Simulation summary

Formula & System & Theory & Remark & Result \\
\hline
Cl solute at the fcc Rh Σ7 (321)[$\bar{1}$11] STGB & 1.23 solute atoms per nm² & DFT (r2SCAN) & this method missed its lab check & solute segregation energy from its most stable site in bulk Rh to the most favourable segregation site (negative for exothermic segregation) -1.62 eV \\
H diffusion along the coincidence interface of Rh(111) with N-terminated TiN(111) & matched at 16:13 surface cells, rotated by 13.9°, TiN strained by -0.4% and -0.4% & DFT (PBEsol) & the same calculation in r2SCAN missed its lab check; an idealized interface & ΔE$_{seg}$ (reference: most stable solute site in bulk Rh, negative = segregation favored) -0.01 eV \\